Simulation summary

1. Nb6InSi [Pm-3, #200]: MACE-MPA-0 (machine-learned potential) lowest optical phonon at the zone centre (negative if imaginary) 77.30 cm⁻¹
2. Ru4Pb3Si [R3, #146]: PBE lowest optical phonon at the zone centre (negative if imaginary) 57.72 cm⁻¹
3. zinc-blende SiGe, (001) in-plane biaxial strain of +1.5%: LDA lowest optical phonon at the zone centre (negative if imaginary) 405.8 cm⁻¹
4. Ag2CuBi [P3m1, #156]: MACE-MPA-0 (machine-learned potential) lowest optical phonon at the zone centre (negative if imaginary) 34.67 cm⁻¹
5. Cu3Au-type PdCu3, (001) in-plane biaxial strain of -1%: PBEsol lowest optical phonon at the zone centre (negative if imaginary) 151.7 cm⁻¹
6. In5AlP6 [P-4m2, #115]: GFN1-xTB (tight binding) lowest optical phonon at the zone centre (negative if imaginary) 43.12 cm⁻¹
7. Mn2Fe4CdSn [R-3m]: MACE-MPA-0 (machine-learned potential) lowest optical phonon at the zone centre (negative if imaginary) 73.05 cm⁻¹
8. In2GaPSb2 [I-4m2], -2% uniaxial strain along [001]: PBEsol lowest optical phonon at the zone centre (negative if imaginary) 42.45 cm⁻¹
9. HoIr2Sn2 [I4/mmm, #139]: MACE-MPA-0 (machine-learned potential) lowest optical phonon at the zone centre (negative if imaginary) 64.17 cm⁻¹
10. InGa2N3 [I-4m2, #119], (001) biaxial strain, ε∥ = +2%, ε⊥ = 0: CHGNet 0.3.0 (machine-learned potential) lowest optical phonon at the zone centre (negative if imaginary) 86.62 cm⁻¹
11. MgCdZn3O5 [R3m]: PBE lowest optical phonon at the zone centre (negative if imaginary) 39.06 cm⁻¹
12. 3R-molybdenum disulfide [R3m, #160], (0001) in-plane biaxial strain of +1.5%: GFN1-xTB (tight binding) (remark: doubtful: it relaxed to a cell whose proportions differ from the given one's by over 8%) lowest optical phonon at the zone centre (negative if imaginary) 232.9 cm⁻¹